DFT results

r2SCAN ΔSCF run on elemental silicon-I, B on a lattice site next to an interstitial O atom, charge -1, atom: Si with 1 O at 1.62 Å, 1 B at 2.03 Å and 2 Si at 2.38 Å, 1.6 Å from the defect (remark: such values missed their lab check; one k-point can split like atoms by about 0.3 eV; the frozen core may make Si's shifts 10 to 20% too large) finished: core-level Si 2p binding-energy shift (relative to the perfect crystal) = 0.23 eV, initial-state part of the Si 2p shift (relative to the perfect crystal) = -0.12 eV, final-state (screening) part of the Si 2p shift (relative to the perfect crystal) = 0.35 eV
HSE06 ΔSCF run on SiO2/Si(110) stack (structure 2), mean line of the regular Si atoms inside the amorphous SiO2 in a stack (remark: one small model of the interface; the frozen core made Si's shifts 12% too large in test molecules; includes this model's interface dipole) finished: core-level Si 2p binding-energy shift (relative to the mean line inside the Si) = 3.99 eV